the (100) monoclinic LaLuS3 surface (space group No. 11) (13.7 Å film) was studied in PBE+D3(BJ), where its IP equals 5.5 eV.

Within HSE06@PBE, the (100) surface of HfZrO4 (space group I-4m2) (8.0 Å film) is found to have a computed Eg of 5.9 eV.

Sulfur on the selenium site (SSe) in tetragonal As3SeZr2 (space group No. 99) (1 in 4) was studied in r2SCAN+rVV10 (remark: doubtful: it includes the strain energy of another functional's geometry), where its substitution energy equals -0.3 eV.

Within r2SCAN+D3(BJ), a free-standing 2D crystal of monoclinic MoSeTe (space group No. 12) (1 layer) is found to have a ΔEf of -0.4 eV per atom.